Al₂GaSe₃ (space group C2/m) by r²SCAN+D3(BJ) (remark: doubtful) => CBM effective mass 0.56 m_0
ordered Al₀.₅Ga₀.₅Sb₀.₅As₀.₅ (space group Cmmm) by mBJ => CBM effective mass 0.12 m_0